Computed values

With HSE, we obtain for the (W_Hf–Sc_Hf) defect complex in monoclinic hafnia (charge 0, spin 1/2, about C1 symmetry, nucleus: O with 1 W at 1.98 Å, 1 Hf at 2.06 Å and 1 Sc at 2.09 Å, 1.98 Å from the atom with the most spin) a Fermi contact hyperfine coupling a_iso of ¹⁷O of 0.79 MHz, an anisotropic ¹⁷O hyperfine coupling constant b (A∥ = a + 2b) of -4.75 MHz, a ¹⁷O quadrupole coupling constant of -2.78 MHz, an asymmetry parameter η of 0.59, a spin-up minus spin-down electron count in the atom's Voronoi cell of 0.030 electrons and a p-projected spin magnetization within the atom's PAW sphere of 0.007 electrons.
With DD-PBE0 on HSE06 geometries, we obtain for the (Mg_Zr–Hf_Zr) defect complex in monoclinic zirconium dioxide (charge -1, spin 1/2, about C1 symmetry, nucleus: O with 2 Zr at 1.99 to 2.02 Å and 1 Mg at 2.14 Å, 2.77 Å from the atom with the most spin) (remark: this charge is never the stable one) a Fermi contact hyperfine coupling a_iso of ¹⁷O of -3.79 MHz, an anisotropic ¹⁷O hyperfine coupling constant b (A∥ = a + 2b) of -4.79 MHz, a ¹⁷O quadrupole coupling constant of 1.09 MHz and a spin-up minus spin-down electron count in the atom's Voronoi cell of 0.026 electrons.
Calculations on the (Hᵢ–B_Si) defect complex in hafnon (hafnium orthosilicate) (charge -1, spin 1/2, about C1 symmetry, nucleus: O with 1 B at 1.44 Å and 2 Hf at 2.12 to 2.26 Å, 1.44 Å from the atom with the most spin) with HSE (remark: this charge is never the stable one) yield a Fermi contact hyperfine coupling a_iso of ¹⁷O of -39.5 MHz, an anisotropic ¹⁷O hyperfine coupling constant b (A∥ = a + 2b) of -6.31 MHz, a ¹⁷O quadrupole coupling constant of -4.22 MHz, an asymmetry parameter η of 0.84, a spin-up minus spin-down electron count in the atom's Voronoi cell of 0.044 electrons and a s-orbital spin population in the atom's PAW sphere of 0.004 electrons.
Calculations on the (Va_O–Ga_Al) defect complex in α-aluminum oxide (space group R3̄c) (charge +1, spin 1/2, about C1 symmetry, nucleus: O with 3 Al at 1.86 to 1.97 Å and 1 Ga at 1.90 Å, 1.9 Å from the atom with the most spin) with PBEsol on HSE06 geometries (remark: this charge is never the stable one) yield a Fermi contact hyperfine coupling a_iso of ¹⁷O of -18.4 MHz, an anisotropic ¹⁷O hyperfine coupling constant b (A∥ = a + 2b) of -6.23 MHz and a spin-up minus spin-down electron count in the atom's Voronoi cell of 0.039 electrons.
Calculations on the (S_O–Fe_Ga) defect complex in monoclinic gallium(III) oxide (charge 0, spin 5/2, on the O site with 3 Ga at a mean 1.91 Å and the Ga site with 6 O at a mean 2.00 Å, about C1 symmetry, nucleus: O with 2 Ga at 1.83 to 1.93 Å and 1 Fe at 1.97 Å, 1.97 Å from the atom with the most spin) with r2SCAN on HSE06 geometries (remark: in a test radical the isotropic part was over 25% off the all-electron value) yield a Fermi contact hyperfine coupling a_iso of ¹⁷O of -17.3 MHz and an anisotropic ¹⁷O hyperfine coupling constant b (A∥ = a + 2b) of -2.71 MHz.
With HSE, we obtain for F on O's site next to Mg on Hf's site in HfZrO4 (space group Pc) (polar orthorhombic phase, Hf and Zr in alternate (001) planes, charge 0, spin 1/2, on the O site with 1 Hf and 2 Zr at a mean 2.11 Å, about C1 symmetry, nucleus: O with 1 Mg at 2.10 Å, 1 Hf at 2.26 Å and 1 Zr at 2.27 Å, with the most spin) (remark: this charge is never the stable one) a Fermi contact hyperfine coupling a_iso of ¹⁷O of -46.6 MHz, an anisotropic ¹⁷O hyperfine coupling constant b (A∥ = a + 2b) of -126 MHz, a ¹⁷O quadrupole coupling constant of -14.5 MHz, an asymmetry parameter η of 0.04, a spin-up minus spin-down electron count in the atom's Voronoi cell of 0.848 electrons and a s-orbital spin population in the atom's PAW sphere of 0.012 electrons.
Calculations on As_Ge in rutile germania (charge 0, spin 1/2, about D2h symmetry, nucleus: O with 3 Ge at 1.87 to 1.91 Å, 4.42 Å from the atom with the most spin, mean of 8 alike) with PBEsol on HSE06 geometries (remark: this charge is never the stable one) yield a Fermi contact hyperfine coupling a_iso of ¹⁷O of -11.8 MHz, an anisotropic ¹⁷O hyperfine coupling constant b (A∥ = a + 2b) of -0.89 MHz, a ¹⁷O quadrupole coupling constant of 7.79 MHz and a spin-up minus spin-down electron count in the atom's Voronoi cell of 0.007 electrons.
With DD-PBE0 on HSE06 geometries, we obtain for the (Liᵢ–N_O) defect complex in quartz (silicon dioxide) (space group P3₂21) (charge +1, spin 1/2, about C1 symmetry, nucleus: O with 2 Si at 1.60 to 1.62 Å, 2.67 Å from the atom with the most spin) a Fermi contact hyperfine coupling a_iso of ¹⁷O of -3.57 MHz, an anisotropic ¹⁷O hyperfine coupling constant b (A∥ = a + 2b) of -4.24 MHz, a ¹⁷O quadrupole coupling constant of -5.47 MHz and a spin-up minus spin-down electron count in the atom's Voronoi cell of 0.020 electrons.
Calculations on Au on Sn's site in rutile SnO2 (space group P42/mnm) (charge 0, spin 1/2, about C2h symmetry, nucleus: O with 2 Sn at 2.01 to 2.02 Å and 1 Au at 2.20 Å, 2.2 Å from the atom with the most spin, mean of 2 alike) with HSE yield a Fermi contact hyperfine coupling a_iso of ¹⁷O of -103 MHz, an anisotropic ¹⁷O hyperfine coupling constant b (A∥ = a + 2b) of -35.3 MHz, a ¹⁷O quadrupole coupling constant of 7.83 MHz, an asymmetry parameter η of 0.14, a spin-up minus spin-down electron count in the atom's Voronoi cell of 0.216 electrons and a s-orbital spin population in the atom's PAW sphere of 0.013 electrons.
With DD-PBE0 on HSE06 geometries, we obtain for the (Fᵢ–Hf_In) defect complex in cubic indium(III) oxide (charge +1, spin 1/2, on the In site with 6 O at a mean 2.19 Å, about C1 symmetry, nucleus: O with 1 Hf at 2.12 Å, 2 In at 2.13 to 2.34 Å and 1 F at 2.23 Å, with the most spin) (remark: a lower, rearranged state exists) a Fermi contact hyperfine coupling a_iso of ¹⁷O of -52.0 MHz, an anisotropic ¹⁷O hyperfine coupling constant b (A∥ = a + 2b) of -127 MHz, a ¹⁷O quadrupole coupling constant of -12.8 MHz and a spin-up minus spin-down electron count in the atom's Voronoi cell of 0.829 electrons.
Calculations on the (Va_O–N_O) defect complex in C-type yttria (charge +2, spin 1/2, about C1 symmetry, nucleus: O with 4 Y at 2.22 to 2.42 Å, 4.16 Å from the atom with the most spin) with HSE yield a Fermi contact hyperfine coupling a_iso of ¹⁷O of -3.61 MHz, an anisotropic ¹⁷O hyperfine coupling constant b (A∥ = a + 2b) of -2.30 MHz, a ¹⁷O quadrupole coupling constant of -1.29 MHz, an asymmetry parameter η of 0.53, a spin-up minus spin-down electron count in the atom's Voronoi cell of 0.013 electrons and a s-orbital spin population in the atom's PAW sphere of 0.001 electrons.
Calculations on Zn_Mg in periclase (magnesia) (charge +1, spin 1/2, about D2h symmetry, nucleus: O with 1 Zn at 2.07 Å and 5 Mg at 2.11 to 2.16 Å, 2.9 Å from the atom with the most spin, mean of 2 alike) with PBEsol on HSE06 geometries (remark: not a gapped ground state in this method) yield a Fermi contact hyperfine coupling a_iso of ¹⁷O of -5.98 MHz, an anisotropic ¹⁷O hyperfine coupling constant b (A∥ = a + 2b) of -12.9 MHz, a ¹⁷O quadrupole coupling constant of -3.04 MHz and a spin-up minus spin-down electron count in the atom's Voronoi cell of 0.084 electrons.
With HSE, we obtain for the (Hᵢ–Al_Si) defect complex in zirconium orthosilicate (space group I4₁/amd) (charge +1, spin 1/2, about C1 symmetry, nucleus: O with 1 Si at 1.63 Å and 2 Zr at 2.13 to 2.34 Å, 2.68 Å from the atom with the most spin) a Fermi contact hyperfine coupling a_iso of ¹⁷O of -10.0 MHz, an anisotropic ¹⁷O hyperfine coupling constant b (A∥ = a + 2b) of -10.5 MHz, a ¹⁷O quadrupole coupling constant of 3.10 MHz, an asymmetry parameter η of 0.63, a spin-up minus spin-down electron count in the atom's Voronoi cell of 0.058 electrons and a s-orbital spin population in the atom's PAW sphere of 0.002 electrons.
Calculations on Co_La in A-type lanthana (charge +1, spin 5/2, about C3v symmetry, nucleus: O with 1 Co at 1.84 Å and 3 La at 2.40 Å, 1.84 Å from the atom with the most spin) with HSE yield a Fermi contact hyperfine coupling a_iso of ¹⁷O of -13.6 MHz, an anisotropic ¹⁷O hyperfine coupling constant b (A∥ = a + 2b) of -5.27 MHz, a ¹⁷O quadrupole coupling constant of -3.67 MHz, an asymmetry parameter η of 0.00, a spin-up minus spin-down electron count in the atom's Voronoi cell of 0.335 electrons and a s-orbital spin population in the atom's PAW sphere of 0.010 electrons.